First-principles data

Crystal  Symmetry  System  Theory  Remark  Result
amorphous InGaZnO4 with a surface OH density of 6.9 nm⁻²  -  reaction O-H* + ZnMe2 → O-ZnMe* + CH4 (first ligand exchange), cell area 1.16 nm²  r2SCAN+rVV10  one patch of a glass that a learned potential made  slab HOMO energy vs. vacuum after reaction (any gas-phase product removed) -5.79 eV; post-reaction slab LUMO (vs. vacuum, any volatile product removed) -3.97 eV; change in outward dipole moment per cell from the pre-reaction to the post-reaction surface (any gaseous product removed) 0.01 e Å
ordered AlSb0.5As0.5  P-4m2, #115  point defect B_Sb, ordered structure, atoms exchanged with the bulk elements  HSE  not checked against measurements  defect formation energy E^f for a mid-gap Fermi level 2.54 eV; most stable charge state with the Fermi level at midgap -2 e; defect formation energy at the valence band maximum (q = 0) 3.36 eV; defect formation energy at the valence band maximum (q = -2) 3.88 eV
beta-gallium oxide  C2/m, #12  point defect As_Ga, Ga site surrounded by 6 O atoms averaging 2.00 Å away, m_tot(q = +1) = 1 μB, m_tot(q = 0) = 0 μB, q = +1 not in its ground-state configuration  r²SCAN  one charge is never the lowest (negative U); the host also self-traps holes; such values missed their lab check  luminescence band width at 0 K for capture of a hole by the defect with charge 0 0.53 eV
SiI2(a) → SiI(a) + I(a) on CoSi2(110)-Co/Si  -  -  rev-vdW-DF2  this method missed its lab check  E_TS − E(gas-phase reactant) -2.40 eV
wurtzite AlN  P63mc  interstitial N next to interstitial N, charge +2, Cs symmetry, local vibrational mode: the 3rd highest of 4, mainly a stretch of N-N  RPBE at r2SCAN's lattice  -  ω_harm 1155 cm⁻¹
aqueous cleavage of the Si-O bond of Si(OH)2-O in the ring Si(OH)2O(SiH2O)4 (a cluster model of SiO2) by HF with HCl  -  microsolvated by 3 additional H2O, c(preassociated etchant) = 1 mol/L, associative path  ωB97M-V/SMD//B3LYP-D4  this method missed its lab check  Gibbs free energy barrier at 25 °C (largest rise from the reactants or any preceding minimum) 55.8 kJ mol⁻¹; log10 of the Eyring rate constant per bond (s⁻¹) at 25 °C and 1 M preassociated etchant 3.0
otherwise clean AlAs(110)  -  reaction AsH2* → AsH* + H* (decomposition of an adsorbed fragment; the group's H moves to a surface As atom that is three or more bonds from its site) at two bonded surface atoms (Al-AsH2 and As-H), 1.36 nm² cell  rev-vdW-DF2//r2SCAN+rVV10  r2SCAN+rVV10 missed its lab check on barriers; a lower path may exist  energy barrier 1.33 eV; E_a,rev 0.45 eV
wurtzite ZnO with Ge on 2.08% of the cation sites and compensating vacancies on 2.08% of the cation sites  -  stress-free, one quasi-random Zn46GeO48 cell, lowest unconstrained path found for polarization reversal in 48 formula units  r²SCAN  not checked against measurements  ΔE_sw (switching barrier) 54.2 meV per formula unit
amorphous In-Ga-Zn-O (In:Ga:Zn = 3:2:1)  -  Ga atom (bonded to 4 O; to 5 O without the defect; 3.87 Å from the defect) at an O vacancy with one H 6.8 Å away (charge +1; as H on metal; the missing O was bonded to 2 In, 1 Ga and 1 Zn; the metals nearest to the vacant site are Zn at 1.9 Å, In at 1.9 Å, Ga at 2.3 Å, In at 2.5 Å and In at 3.4 Å)  r²SCAN  not checked against measurements; a learned potential made the glass; includes a lasting rearrangement of the glass; without the cell's charged background, about 0.2 eV higher per unit of positive charge; with the core hole its sign may differ  initial-state Ga 1s binding energy relative to the average for gallium in the defect-free film -0.07 eV; initial-state Ga 1s core-level shift (CLS) from the same atom's binding energy in the pristine structure 0.11 eV
beta-silicon nitride  -  H_i-V_Si, N↑ − N↓ equivalent to 0 μB at q = +1 and 1 μB at q = 0, higher-lying local minimum at q = 0  HISS  the same atoms are lower as another defect; other motions may carry the capture; such barriers missed their lab check, and real ones can be far lower  ΔE_b for e⁻ capture (Marcus), initial charge state +1 1.64 eV
Al substituting for Si at the coherent interface of C54 TiSi2(001) with O-terminated α-quartz SiO2(0001)  -  one solute atom per 0.59 nm², matched at 1:1 surface cells, rotated by 0.1°, SiO2 strained by -2.9% and -3.4%, with a the shortest axis and c the longest  RPBE  the same calculation in r2SCAN missed its lab check; an idealized interface, with no sites tried inside the SiO2; the conductor would break within itself first; the fracture surfaces are metastable; the bare oxygen-rich face may have a lower form  Rice-Wang strengthening energy per solute atom (positive = strengthening, negative = embrittling), solute remaining on the TiSi2 surface 1.00 eV
SiO2-covered Si3N4  -  Si atom (bonded to 4 N at 1.64 to 1.84 Å; 1.6 Å from the defect's centre; 3.9 Å into the amorphous Si3N4 from the interface) at an N dangling bond (backed by two Si) (charge -1; 4.4 Å into the amorphous Si3N4 from the interface) in a stack  PBEsol ΔSCF on HSE06 geometries  atoms' shifts narrowly missed their lab check; one small model of the interface; the frozen core made Si's shifts 12% too large in test molecules  Si 2p core-electron binding energy shift (ΔCEBE), zeroed at the interior average of the amorphous Si3N4 film without the defect -0.91 eV; initial-state contribution to the Si 2p core-level shift relative to the mean line position inside defect-free amorphous Si3N4 -0.94 eV; total minus initial-state Si 2p BE shift, both measured from the mean line inside the amorphous Si3N4 with the defect absent 0.03 eV
amorphous In-Ga-Zn-O (In:Ga:Zn = 3:1:1)  -  O atom (bonded to 2 In and 2 Ga; to 1 In and 2 Ga without the defect; 2.76 Å from the defect) at an O vacancy with one H 2.8 Å away (charge -1; as H on metal; the missing O was bonded to 3 In; the metals nearest to the vacant site are In at 1.6 Å, In at 1.8 Å, In at 2.3 Å, In at 3.2 Å and Ga at 3.6 Å)  r²SCAN  not checked against measurements; a learned potential made the glass; it may ionize in a larger cell; metals trap two of the electrons, and in HSE06 such forms are almost never as stable as charge +1; without the cell's charged background, about 0.2 eV higher per unit of positive charge; with the core hole its sign may differ  initial-state O 1s binding energy relative to the average for oxygen in the defect-free film 0.01 eV; initial-state O 1s core-level shift (CLS) from the same atom's binding energy in the pristine structure 0.19 eV
gas-phase dissociative electron attachment e⁻ + Pd(NH2)(hfac) → Pd(NH2)⁻ + hfac  -  hfac: hexafluoroacetylacetonato  ωB97M-V//ωB97X-D3(BJ)  not checked against measurements  thermochemical threshold at 0 K 2.03 eV
silicon (Si)  -  point defect S_Si, charge +1, spin 1/2, about Td symmetry, nucleus: Si with 4 Si at 2.35 to 2.37 Å, 3.77 Å from the atom with the most spin, mean of 12 alike  PBEsol on HSE06 geometries  -  integrated spin magnetization in the atom's Voronoi volume 0.009 electrons
tungsten carbide (WC)  P-6m2, #187  Ir_i migration  optB86b-vdW on r2SCAN geometries  not checked against measurements  E_m in the (001) plane 0.69 eV; upper-bound activation energy for migration in three dimensions 3.58 eV; solution energy at the highest saddle point, relative to bulk Ir 12.25 eV
gaseous CuH(dmap)  -  name: (1-dimethylamino-2-propoxo)hydridocopper  binary-encounter-Bethe (BEB) theory on G0W0 levels//ωB97X-D3(BJ)  not checked against measurements  70 eV total electron ionisation (EI) cross-section 20.8 Å²; 100 eV total electron ionisation (EI) cross-section 21.0 Å²; 200 eV total electron ionisation (EI) cross-section 17.9 Å²; 500 eV total electron ionisation (EI) cross-section 11.3 Å²; 1000 eV total electron ionisation (EI) cross-section 7.09 Å²
amorphous indium zinc oxide with an atomic In:Zn ratio of 2:1  -  In atom (neighbours O at 2.13, 2.17, 2.17 and 2.18 Å; nearest metal Zn at 3.10 Å; 2.05 Å from the defect) with the most spin in its sphere at an O vacancy holding one H (charge 0; as H on metal; the missing O was bonded to 2 In and 1 Zn; nearest metals In at 2.1 Å, In at 2.2 Å, Zn at 2.8 Å, In at 3.5 Å and Zn at 3.7 Å)  LAK on r2SCAN geometries  not checked against measurements; a learned potential made the glass; it may ionize in a larger cell; the isotropic part lacks core polarization; this form is never the stable one in HSE06  ¹¹⁵In Fermi contact hyperfine coupling 5118 MHz; principal value of A(¹¹⁵In) with the smallest magnitude 5021 MHz; ¹¹⁵In A-tensor principal value (middle by absolute value) 5029 MHz; ¹¹⁵In HFCC (largest-magnitude principal component) 5303 MHz
bixbyite indium oxide  Ia-3, #206  V_In-Ti_In, on In bonded to 6 O at 2.18 Å on average and In bonded to 6 O at 2.19 Å on average, magnetization 1 μB per cell at charge -1 and 0 μB per cell at charge -2, not the lowest-energy form at charge -1  DD-r2SCAN  one charge is never the lowest (negative U); the host also self-traps holes; such barriers missed their lab check, and real ones can be far lower  Marcus hole-capture barrier, q = -2 0.16 eV
amorphous In-Ga-Zn oxide (In:Ga:Zn = 2:1:3)  -  O atom (bonded to 1 In and 3 Zn; 2.79 Å from the defect) at interstitial H (charge -1; as H on metal; nearest metals Zn at 1.7 Å, Zn at 1.9 Å, Zn at 2.5 Å, Zn at 2.8 Å and Zn at 3.1 Å)  LAK on r2SCAN geometries  such values missed their lab check; a learned potential made the glass; usually not the lowest form at this charge; includes a lasting rearrangement of the glass  nuclear quadrupole coupling constant C_Q of ¹⁷O 3.07 MHz
single Zn atom on freestanding monolayer 1H-MoSe2 with an O_Se substitutional defect in the upper face  -  at the top of the penetration barrier  r2SCAN+rVV10  -  sheet deformation energy 5.02 eV
gaseous SiPh(OMe)3  -  name: trimethoxy(phenyl)silane  binary-encounter-Bethe (BEB) theory on Hartree-Fock orbitals with an ωB97M-V threshold  this method missed its lab check  maximum total electron-impact ionization cross section 27.0 Å²
amorphous In-Ga-Zn-O (In:Ga:Zn = 1:1:2)  -  H on metal at an O vacancy holding one H (charge -1; with two electrons trapped on metals)  r²SCAN  such values missed their lab check, which had only other elements; a learned potential made the glass; most sites may ionize in a larger cell; some sites include a lasting rearrangement of the glass; most sites are probably less stable than at charge +1  ²H quadrupole coupling constant magnitude C_Q averaged over the 7 sites where the ²H bonds to 2 Zn 0.052 MHz
SiH3Cl adsorbed on the Si-terminated NbSi2(10-12) surface pre-covered by 16.9 Nb nm⁻²  -  supercell area of 1.53 nm²  rev-vdW-DF2  an adsorbed state may be short-lived; it may split as it lands; the layer has a lower arrangement that the search missed; the layer is metastable  Bader charge on the adsorbate (net) -1.03 e; ΔWF on adsorption 0.41 eV; harmonic ν_max of the adsorbate 1434 cm⁻¹
Sc in place of one Mo atom 2.4 Å below the Si-terminated hexagonal MoSi2(10-11) surface  -  -  RPBE on rescaled rev-vdW-DF2 geometries  the same calculation in rev-vdW-DF2 missed its lab check on pure metals  Sc-for-Mo substitution energy vs. solid scandium and molybdenum 0.65 eV; E_segr from a like site at 4.6 Å depth to this site (negative if exothermic) 0.01 eV
ferroelectric orthorhombic hafnium oxide  -  Si_Hf-Sc_Hf, lowest-energy structure taken separately for each charge  r²SCAN  the pair may not be bound; not checked against measurements  ΔV_rel (q = -3, E_F = E_V) 10.3 Å³; charge-state -3 relaxation volume, Fermi level pinned to the conduction band edge 5.0 Å³; sensitivity of the defect formation energy to biaxial tensile strain in the (001) plane, charge state -3, electron chemical potential at the VBM -246 meV/%; first derivative of the defect formation energy with respect to tensile strain, [100] uniaxial stress, q = -3, Fermi level pinned at the top of the valence band -18 meV/%
GaN(0001) with 75% OH and 25% H2O on the top-layer Ga sites  -  surface O atom (bonded to H and Ga; accepting an H bond from N, donating an H bond to O; level with the adsorbate-free surface's top heavy atom) beside reacted aniline (turned into C6H8N (with H from the slab, with no bond to the surface)), surface concentration Γ = 0.95 nm⁻²  HSE06 ΔSCF on r2SCAN+rVV10 geometries  its lab check passed, but had no case like this; the slab has an unscreened polarization field; the surface is metastable, as it has a lower form; the slab's own field lowers the top's lines by roughly 0.2 eV against the substrate's; other products may be lower  O 1s BE (vs. E_vac of the adsorbate-free surface, one-point calibration to experiment) 536.01 eV
amorphous indium zinc oxide with an atomic In:Zn ratio of 1:3  -  O atom (bonded to 4 Zn; 3.26 Å from the defect) at an O vacancy holding one H (charge +1; as H on metal; the missing O was bonded to 2 In and 2 Zn; nearest metals Zn at 1.9 Å, Zn at 2.2 Å, In at 2.4 Å, In at 2.4 Å and Zn at 3.1 Å)  HSE06 on r2SCAN geometries  such values missed their lab check; a learned potential made the glass  nuclear quadrupole coupling constant C_Q of ¹⁷O -1.61 MHz
bond-breaking step CO2* → CO* + O* on oxygen-precovered rhodium (211), 7.5 O nm⁻²  -  supercell area of 1.07 nm²  rev-vdW-DF2  this method missed its lab check on clean surfaces' barriers; the barrier may be too high, as the path starts above the reactants' lowest state; the layer rearranges into a higher form than its reference, and a lower one may exist; it binds differently on the clean surface  change in apparent activation energy relative to the clean surface, both measured from the gas phase 0.93 eV
gas-phase ligand transfer SiH[N(CH3)2]3 + AlCl3 → SiCl[N(CH3)2]3 + AlHCl2  -  -  transition-state theory with Eckart tunneling on ωB97M-V//ωB97X-D3(BJ)  not checked against measurements; the pair may be trapped as a complex  base-10 logarithm of the high-pressure-limit probability of reaction per collision at 100 °C -9.3; base-10 logarithm of the high-pressure-limit probability of reaction per collision at 200 °C -8.7; base-10 logarithm of the high-pressure-limit probability of reaction per collision at 300 °C -8.3; base-10 logarithm of the high-pressure-limit probability of reaction per collision at 400 °C -8.0
monoclinic ZrO2  P21/c  Cl on O's site next to Ta on Zr's site, charge +1, spin 1/2, on the O site with 3 Zr at a mean 2.09 Å, about C1 symmetry, nucleus: Zr with 7 O at 2.04 to 2.25 Å, 3.34 Å from the atom with the most spin  HSE  hardly checked against measurements for such a metal; the isotropic part lacks core polarization  ⁹¹Zr dipolar hyperfine term T (A∥ = a_iso + 2T) 0.55 MHz
OH-terminated α-cristobalite SiO2(101) bearing 4.9 single Si–OH groups per square nanometer  -  C atom (in C10H10O3Y; bonded to H, 2 C and Y; C-C 1.41 to 1.42 Å, C-Y 2.61 Å; one of 7 alike) of the adsorbed product of the step O-Y(C5H5)2* + O3 → O-Y(C5H5)(C5H5O3)* (earlier: YCp3 binds at O-H and loses Cp as CpH), surface concentration Γ = 0.61 nm⁻²  PBEsol ΔSCF on r2SCAN+rVV10 geometries  its lab check passed, but had no case like this; the product may have lower forms  C 1s BE (vs. E_vac of the adsorbate-free surface, one-point calibration to experiment) 289.59 eV